compound, space group, case, experimental value, method, remark, net magnetization [Bohr magnetons per atom]
NpRh2Si2, No. 139, -, -, HSE12, -, 0.87
MnCoZn2, I4/mmm, at 3 GPa, -, r2SCAN, -, 1.24
Ca3NiO4, No. 167, -, -, r2SCAN, -, 0.25
Li2BaCrO4, I-42m, spins parallel, -, LDA, -, 0.25
Sc2Ni9Ga, No. 123, under biaxial strain of -1.2% in the (001) plane, -, r2SCAN, -, 0.18
RbMnAs, No. 129, -, -, HSE06, -, 0.00
MnFeRhGe, F-43m, -1.6% biaxial strain in the (111) plane, -, HSE06, "doubtful: the cells may be in different spin or electronic states, so their differences needn't come from the stated change", 1.56
GdGaO3, No. 221, -, -, TPSSh, -, 1.40
VSb3Te8, No. 166, -, -, sX-LDA, -, 0.16
K2Li2MoO4, C2/m, -, -, PBEsol, -, 0.22
TaZr3Co4, Pmmm, -, -, LDA, -, 0.00
CsCl-type CoSi, Pm-3m, -4.5% biaxial strain in the (001) plane, -, r²SCAN+rVV10, -, 0.30
Zr4Co3NiSi4, I-42m, +1.5% biaxial strain in the (001) plane, -, PBEsol, doubtful: the smearing may have much effect on the result, 0.21
Sc4Mn2Fe2Si3Ge, No. 6, under biaxial strain of +3% in the (010) plane, -, HSE12, -, 1.10
GdMnRuGe2, No. 119, -, -, r2SCAN, -, 0.85
ZrCo7, No. 225, constrained to the ZrIr7 lattice, -, r2SCAN, -, 1.39
PdCrS4, No. 10, -, -, HLE17, -, 0.40
Co3Ni, No. 187, under biaxial strain of +0.5% in the (0001) plane, -, LDA, -, 1.31
Ti2Co, No. 139, -, -, optB88-vdW+SOC, -, 0.06
FePt6Hg, No. 123, -, -, rMS-RPBEl, -, 0.54
CaFeSb2O6, No. 146, -, -, r2SCAN, -, 0.40
L12 Ni3Fe, No. 221, "(111) biaxial strain, ε∥ = +4.5%, ε⊥ = 0", "unstrained Ni3Fe (Cu3Au type, Pm-3m): saturation moment per atom = 1.2 μB (0 K, ordered state)", PBEsol, -, 1.21
MnFe2MgN, No. 123, under biaxial strain of -1% in the (001) plane, -, HSE06, -, 1.64
BaLa2FeO6, No. 148, -, -, HSE03, -, 0.20
MnRh2Ga, No. 139, constrained to the VRh2Ga lattice, -, r2SCAN, -, 0.97
TaCo2, No. 227, at 12 GPa, -, PBEsol, -, 0.15
Mn2FePtCo2, No. 99, -, -, r2SCAN, doubtful, 1.72
YHfCoGe2, I-4m2, -, -, MGGAC, -, 0.29
CrMnAs2, Pmn21, +0.5% biaxial strain in the (100) plane, -, HSE06, doubtful: it relaxed to a cell whose proportions differ from the given one's by over 8%, 1.75
MnCr3Pt12, No. 229, -, -, WC, -, 0.77
Co5Ni3Ag2, Amm2, -, -, PBEsol, -, 1.04
TaTi2O6, P312, -, -, HSE06, -, 0.11